Calculated properties

When Si on Hf's site next to W on Hf's site in monoclinic HfO2 [P21/c] (charge -1, spin 1/2, about C1 symmetry, nucleus: Hf with 7 O at 2.05 to 2.26 Å, 3.37 Å from the atom with the most spin) is calculated with DD-PBE0 on HSE06 geometries (remark: may be spin-contaminated), the spin density integrated over the atom's Voronoi cell is 0.005 electrons.
We ran r²SCAN on HSE06 geometries on a substitutional Ag atom in diamond cubic elemental silicon (charge +1, spin 1, about Cs symmetry, nucleus: Si with 4 Si at 2.34 to 2.38 Å, 6.09 Å from the atom with the most spin) (remark: the ground state is unsure) and found that its spin density integrated over the atom's Voronoi cell is 0.018 electrons.
We ran DD-PBE0 on HSE06 geometries on a complex of a P substitutional on Si and a vanadium substitutional on Si in 4H-carborundum (4H polytype, charge +1, spin 1/2, on the quasi-cubic site of Si and the quasi-cubic site of Si, about C1 symmetry, nucleus: P with 4 C at 1.78 to 1.82 Å, part of the defect, 3.12 Å from the atom with the most spin) and found that its spin density integrated over the atom's Voronoi cell is 0.011 electrons.
We ran PBEsol on HSE06 geometries on a Co substitutional on La in hexagonal lanthanum sesquioxide [No. 164] (charge -2, spin 1, about C1 symmetry, nucleus: La with 7 O at 2.38 to 2.76 Å, 4.78 Å from the atom with the most spin) and found that its spin density integrated over the atom's Voronoi cell is 0.003 electrons.
We ran PBEsol on HSE06 geometries on a substitutional Cu atom in germanium-I (at the measured lattice, charge 0, spin 1/2, about Cs symmetry, nucleus: Ge with 4 Ge at 2.45 to 2.48 Å, 3.95 Å from the atom with the most spin, mean of 2 alike) (remark: probably depends on the cell's size; sensitive to the k-mesh) and found that its spin density integrated over the atom's Voronoi cell is 0.013 electrons.
We ran r²SCAN on HSE06 geometries on an Os substitutional on Zr in m-zirconium(IV) oxide (charge +1, spin 3/2, about C1 symmetry, nucleus: Zr with 7 O at 2.04 to 2.25 Å, 3.22 Å from the atom with the most spin) and found that its spin density integrated over the atom's Voronoi cell is 0.004 electrons.
We ran PBEsol on HSE06 geometries on an interstitial Ta atom in ZB gallium monoarsenide (charge +2, spin 3/2, about Td symmetry, nucleus: Ga with 4 As at 2.45 to 2.46 Å, 8.39 Å from the atom with the most spin, mean of 24 alike) and found that its spin density integrated over the atom's Voronoi cell is 0.002 electrons.
When a Rh substitutional on Al in alpha-aluminum(III) oxide [No. 167] (charge +2, spin 1, about C1 symmetry, nucleus: Rh with 6 O at 1.84 to 1.98 Å, part of the defect and with the most spin) is calculated with DD-PBE0 on HSE06 geometries, the spin density integrated over the atom's Voronoi cell is 1.200 electrons.